Calculated properties

p(2×2) asymmetric-dimer reconstruction of clean Si(100), C atom (bonded to 3 H and N; one of 4 alike) of intact adsorbed Hf(NEtMe)4, surface coverage 0.42 nm⁻² by r2SCAN ΔSCF on r2SCAN+rVV10 geometries (remark: not checked against measurements) → core-level C 1s binding-energy shift relative to C bonded to 3 H and N in gaseous Hf(NEtMe)4, a mean over 4 such atoms 0.10 eV, C 1s ΔEi, initial-state part, relative to C bonded to 3 H and N in gaseous Hf(NEtMe)4, averaged over 4 such atoms 1.23 eV, C 1s CLS final-state contribution (ref. C bonded to 3 H and N, gaseous Hf(NEtMe)4, mean over 4 such atoms) -1.13 eV
bare, unpassivated (10-10) AlN, C atom (in C2H5; bonded to 2 H and C, and to Al of the surface) of the adsorbed product of the step ZnEt2 → ZnEt* + Et*, surface coverage 1.08 nm⁻² by HSE06 ΔSCF on r2SCAN+rVV10 geometries (remark: not checked against measurements; the product may have lower forms) → C 1s core-level shift (CLS) relative to C bonded to 3 H and C in gas-phase ZnEt2 -2.03 eV
amorphous HfO2 surface with OH at an areal density of 6.7 nm⁻², C atom (in C7H11HfN; bonded to 3 H and N; one of 2 alike) of the adsorbed product of the step O-H* + O-Hf(C5H5)(NMe2)2* → (O)2Hf(C5H5)(NMe2)* + HNMe2 (earlier: HfCp(NMe2)3 binds at O-H and loses NMe2 as HNMe2), surface coverage 0.84 nm⁻² by PBEsol ΔSCF on r2SCAN+rVV10 geometries (remark: not checked against measurements; one small patch, and a learned potential made the glass; the product may have lower forms) → XPS C 1s chemical shift referenced to C bonded to 3 H and one N in gaseous tris(dimethylamido)cyclopentadienylhafnium -1.02 eV
(101)-oriented α-cristobalite SiO2 with surface concentrations of 2.4 × 10¹⁴ OSi(CH3)3/cm² and 2.4 × 10¹⁴ OH/cm², C atom (bonded to 3 H and Al; one of 2 alike) of intact adsorbed AlHMe2, surface coverage 0.61 nm⁻² by HSE06 ΔSCF on r2SCAN+rVV10 geometries (remark: not checked against measurements; one of several forms of this termination) → core-level C 1s binding-energy shift (relative to C bonded to 3 H and Al in gaseous AlHMe2) -1.84 eV